trigonal Ge2Sb2S5 [P-3m1] by r²SCAN+rVV10 -> volume 22.8 Å³ per atom
tetragonal Ga2CuAsTe2 [I-4m2] by r²SCAN (remark: no self-trapped carrier was found) -> hole self-trapping energy 0.00 eV